Calculated properties

CsSb(SO4)2 in P1; r²SCAN+rVV10; density 3.73 g/cm³; energy above competing phases 40 meV/atom; cohesive energy 4.35 eV/atom
Na2(NO2)(NO3) in P1; r2SCAN; static permittivity 6.6